Computed values

We ran DFT (LDA) on hafnium titanium platinum sulfide (HfTiPtS6) (space group P3m1) (remark: doubtful: the gap is so narrow that the bands may be inverted) and found that its mean electron mass is 0.84 m_e.
We ran MS2 on Ta2SiGe3 (space group P3m1) (remark: doubtful: it includes the strain energy of another functional's geometry) and found that its energy of formation is 0.83 eV/atom.
When CdIn2GeN4 (space group I-42m) is calculated with DFT (r2SCAN), the volume is 14.3 Å³/atom.
When strontium peroxide (space group C2/c) (pressure: 10 GPa) is calculated with hybrid DFT (HSE06), the calculated band gap is 4.53 eV.
When Rb2PdOSe (space group Imm2) (+1.8% shear, axes [010] and [001]) is calculated with DFT (PBEsol) (remark: without LO-TO splitting), the top optical phonon is 415 cm-1.
We ran DFT (r2SCAN) on CuAlSTe (space group Cc) ((001) plane strained biaxially by +3%) and found that its calculated smallest direct gap is 1.675 eV.
We ran DFT (PBEsol) on Li2CdSiSeTe3 (space group Cm) and found that its volume is 27.9 Å³/atom.
We ran DFT (r2SCAN) on lead calcium tin telluride (Pb2CaSnTe4) (space group P2/m) (remark: doubtful) and found that its hole mass (harmonic mean over directions) is 0.092 m_e.
When the Sc-Li-Ga compound ScLiGa2 (space group R-3m) is calculated with PET-MAD-S 1.6 (machine-learned potential), the energy of formation is -0.49 eV/atom.
We ran DFT (PBEsol) on the W-Ta-Nb-Ru compound WTaNbRu3 (space group P4mm) and found that its resistivity times mean free path, ρλ (in the basal plane) is 6.464 10⁻¹⁶ Ω m², its resistivity times mean free path, ρλ (along c) is 10.31 10⁻¹⁶ Ω m², its Poisson's ratio (Hill average) is 0.376, its longitudinal speed of sound in a polycrystal is 5.047 km/s, its transverse speed of sound in a polycrystal is 2.248 km/s and its elastic Debye temperature is 304.5 K.
We ran hybrid DFT (HSE06) on the Mg-Hf-Ti compound MgHf2Ti (space group P4/mmm) and found that its energy of formation is 0.06 eV/atom.
When the Ta-Nb-Mn-Fe compound Ta4Nb4MnFe (space group Cmmm) is calculated with PET-OMat-S (machine-learned potential), the transverse speed of sound in a polycrystal is 1.924 km/s and the elastic Debye temperature is 253.5 K.